Simulation summary

At the r2SCAN+rVV10 level, a surface Si atom (bonded to Cl and 3 Si, and to N of the adsorbate; 1.8 Å below the adsorbate-free surface's top heavy atom) beside intact adsorbed BuNH2 on silicon (100) surface in the 2×1 reconstruction with one chlorine atom bonded to each dimer atom (coverage 0.85 per nm²) shows an interatomic distance between bonded Si and Cl atoms of 2.30 Å, a minimum bond distance r_min(Si–Si) of 2.35 Å, a largest bond length d(Si–Si) of 2.51 Å and a surface–adsorbate Si–N bond length of 1.95 Å.
According to r2SCAN+rVV10, a Si atom (bonded to 3 Cl and Si; one of 2 alike) of intact adsorbed Si2Cl6 on bare Ru(0001) slab (coverage 0.99 per nm²) (remark: at best metastable, as a reacted form is lower) has an interatomic distance between bonded Si and Cl atoms of 2.04 Å, an interatomic distance between bonded Si atoms of 2.37 Å and a height h above the top non-H atom of the adsorbate-free slab of 3.9 Å.